Simulation summary

With PBE, we obtain for the (110) facet of Cu3Co [Fm-3m, #225] (d_slab = 4.1 Å) an average nearest-neighbour interatomic distance of 2.440 Å, a film thickness t from the outermost nuclear positions of 2.332 Å and a shortest interatomic distance of 2.422 Å. With PBEsol, we obtain for the (110) facet of YCaAsS [P4/mmm, #123] (d_slab = 5.7 Å) an average nearest-neighbour interatomic distance of 2.805 Å, a film thickness t from the outermost nuclear positions of 2.984 Å and a shortest interatomic distance of 2.784 Å. Calculations on the (010) facet of Al6MoTi [C2/m, #12] (d_slab = 7.6 Å) with PBE yield an average nearest-neighbour interatomic distance of 2.666 Å, a film thickness t from the outermost nuclear positions of 5.830 Å and a shortest interatomic distance of 2.563 Å. Calculations on the (11-20) facet of MgGePAs [R3m, #160] (d_slab = 4.0 Å) with PBEsol yield an average nearest-neighbour interatomic distance of 2.348 Å, a film thickness t from the outermost nuclear positions of 3.072 Å and a shortest interatomic distance of 2.250 Å. With PBEsol, we obtain for the (001) facet of Ru2GeSi [P21, #4] (d_slab = 14.3 Å) an average nearest-neighbour interatomic distance of 2.402 Å, a film thickness t from the outermost nuclear positions of 13.40 Å and a shortest interatomic distance of 2.322 Å. With PBEsol, we obtain for the (11-20) facet of Al2Ga3P5 [R3m, #160] (d_slab = 3.9 Å) an average nearest-neighbour interatomic distance of 2.287 Å, a film thickness t from the outermost nuclear positions of 2.354 Å and a shortest interatomic distance of 2.282 Å. Calculations on the (001) facet of titanium ditelluride [Fd-3m, #227] (d_slab = 5.4 Å) with PBEsol yield an average nearest-neighbour interatomic distance of 2.627 Å, a film thickness t from the outermost nuclear positions of 3.354 Å and a shortest interatomic distance of 2.625 Å. With PBE, we obtain for a thin (110)-oriented layer of zinc selenide (t ≈ 12 Å, outermost Se atoms replaced with Te) an average nearest-neighbour interatomic distance of 2.467 Å, a thickness d from the bottommost to the topmost atom of 11.00 Å and a first-neighbor distance from a substitutional site to the film's host atoms of 2.558 Å. With PBEsol, we obtain for a thin (11-20)-oriented layer of InScN2 (t ≈ 7 Å, outermost Sc atoms replaced with Ga) an average nearest-neighbour interatomic distance of 1.970 Å, a thickness d from the bottommost to the topmost atom of 5.309 Å and a first-neighbor distance from a substitutional site to the film's host atoms of 1.848 Å. With PBE, we obtain for the (11-20) surface of ScAlO3 [R3c] (5.1 Å film) an average nearest-neighbour interatomic distance of 1.877 Å, a film thickness t from the outermost nuclear positions of 4.264 Å and a shortest interatomic distance of 1.788 Å. With PBE+D3(BJ), we obtain for a sheet of NbOSe [P63mc] (1 layer) an average nearest-neighbour interatomic distance of 2.261 Å, a thickness d from the bottommost to the topmost atom of 2.818 Å and a lattice constant a of 3.194 Å. With rev-vdW-DF2, we obtain for a 2D sheet of VSeTe [P-3m1, #164] (N = 3 layers) an average nearest-neighbour interatomic distance of 2.563 Å, a thickness d from the bottommost to the topmost atom of 16.59 Å and a mean layer spacing of 6.627 Å. With PBE, we obtain for the (001) facet of NiKS2 [C2/c, #15] (d_slab = 7.6 Å) an average nearest-neighbour interatomic distance of 2.363 Å, a film thickness t from the outermost nuclear positions of 6.742 Å and a shortest interatomic distance of 2.054 Å. Calculations on the (110) facet of B2 nickel monoaluminide (d_slab = 8.2 Å) with PBE yield an average nearest-neighbour interatomic distance of 2.459 Å, a film thickness t from the outermost nuclear positions of 6.284 Å and a shortest interatomic distance of 2.417 Å. With PBE+D3(BJ), we obtain for a sheet of PtS2 [P-3m1] (4 layers) an average nearest-neighbour interatomic distance of 2.394 Å, a thickness d from the bottommost to the topmost atom of 16.62 Å and a mean layer spacing of 4.719 Å. Calculations on the (110) surface of Rb2NiF6 [Fm-3m] (5.9 Å film) with PBEsol yield an average nearest-neighbour interatomic distance of 2.022 Å, a film thickness t from the outermost nuclear positions of 5.203 Å and a shortest interatomic distance of 1.779 Å.